tetragonal NdPdSb₂ in No. 129 by r2SCAN -> lightness in the CIE L*a*b* color space 72, CIELAB a* (+ red, − green) 8, CIE 1976 b* coordinate -2, C* 8
V6AlSb in Pm-3 by r2SCAN -> lightness in the CIE L*a*b* color space 82, CIELAB a* (+ red, − green) 0.00, CIE 1976 b* coordinate 2, C* 2